Sc$_2$MgB$_6$ (Cmmm, No. 65) by r2SCAN => B$_0$ 182 GPa
Be4MoO7 (P63mc) by r2SCAN => B$_0$ 208 GPa
Cs$_6$MnHfO$_6$ (P2$_1$, No. 4) by r²SCAN+U => B$_0$ 31 GPa
Bi$_2$NiMnO$_6$ (P2$_1$/c, No. 14) by r²SCAN+U => B$_0$ 144 GPa
InAlSe3 (Cm) by r²SCAN+rVV10 => B$_0$ 32 GPa
La$_4$YbSi$_3$O$_{13}$ (P6$_3$, No. 173) by r2SCAN => B$_0$ 124 GPa
CaNbPd$_6$ (Fm-3m, No. 225) by PBEsol => B$_0$ 176 GPa
BaCaTiO$_4$ (P2$_1$/c, No. 14) by r2SCAN => B$_0$ 60 GPa
Fe$_3$Sn$_2$S$_2$ (R-3m, No. 166) by r2SCAN => B$_0$ 77 GPa
LiC$_5$ (C2/m, No. 12) by r2SCAN => B$_0$ 162 GPa
vaterite-type TmBO$_3$ (C2/c, No. 15) by r2SCAN => B$_0$ 190 GPa
CaLaTi$_2$O$_5$N (Pc, No. 7) by r2SCAN => B$_0$ 187 GPa